Calculated properties

We ran r2SCAN on Al-substituted Si site at the coincidence heterointerface of Si-terminated CoSi2(111) with body-centered cubic Ta(110) (most favourable solute site, one atom per 1.22 nm² of interface, 5:8 surface-cell matching, twisted by 24.7°, Ta lattice strained 0.5% and -1.5%) (remark: an idealized interface, with no sites tried inside the Ta) and found that its nearest Co neighbor distance of the Al solute is 2.36 Å, its nearest Si neighbor distance of the Al solute is 2.54 Å, its Bader charge of the Al solute is 2.20 e and its Voronoi volume V_V of solute Al is 13.8 Å^3.